First-principles data

When Cs2Se5 (space group C2/m) is calculated with HSE06, the lowest zone-center optical phonon frequency (negative if imaginary) is -26.67 cm⁻¹.